DFT results

Ti10GeSb6 [P-31m] was studied in r²SCAN, where its second-order elastic constant C11 equals 227 GPa, its second-order elastic constant C12 equals 87.7 GPa, its second-order elastic constant C13 equals 58.9 GPa, its second-order elastic constant C33 equals 241 GPa, its second-order elastic constant C44 equals 54.8 GPa and its second-order elastic constant C15 equals 14.8 GPa. C₁₃H₁₃NO [P1̄] was studied in r²SCAN+rVV10, where its second-order elastic constant C45 equals -1.1 GPa, its second-order elastic constant C46 equals -1.4 GPa and its second-order elastic constant C56 equals 0.5 GPa. Within r²SCAN, GaPOSe3 [P1] is found to have a second-order elastic constant C24 of -0.7 GPa, a second-order elastic constant C25 of -1.6 GPa, a second-order elastic constant C26 of -2.4 GPa, a second-order elastic constant C34 of -5.2 GPa, a second-order elastic constant C35 of -5.4 GPa and a second-order elastic constant C36 of 2.4 GPa. the Sr-Rh-Pt compound Sr₂RhPt₃ [R3̄m] was studied in r²SCAN, where its second-order elastic constant C11 equals 218 GPa, its second-order elastic constant C12 equals 90.6 GPa, its second-order elastic constant C13 equals 84.4 GPa, its second-order elastic constant C33 equals 219 GPa, its second-order elastic constant C44 equals 55.6 GPa and its second-order elastic constant C14 equals 9.8 GPa. Within r²SCAN, TiMn4Al3 [P4/mmm] is found to have a second-order elastic constant C11 of 101 GPa, a second-order elastic constant C12 of 98.8 GPa, a second-order elastic constant C13 of 69.8 GPa, a second-order elastic constant C33 of 141 GPa, a second-order elastic constant C44 of 106 GPa and a second-order elastic constant C66 of 110 GPa. LaPt2Ge2 [P21/c] was studied in r²SCAN, where its second-order elastic constant C46 equals -2.0 GPa. Within r²SCAN, La₃IrIn₃Si₂ (lanthanum iridium indium silicide) [P6̄2m] is found to have a second-order elastic constant C11 of 132 GPa, a second-order elastic constant C12 of 44.6 GPa, a second-order elastic constant C13 of 57.1 GPa, a second-order elastic constant C33 of 152 GPa and a second-order elastic constant C44 of 66.7 GPa. Cu₃Ga₄Se₈ (copper gallium selenide) [P4̄] was studied in r²SCAN, where its second-order elastic constant C11 equals 75.2 GPa, its second-order elastic constant C12 equals 42.8 GPa, its second-order elastic constant C13 equals 46.5 GPa, its second-order elastic constant C33 equals 78.5 GPa, its second-order elastic constant C44 equals 34.7 GPa and its second-order elastic constant C66 equals 35.2 GPa.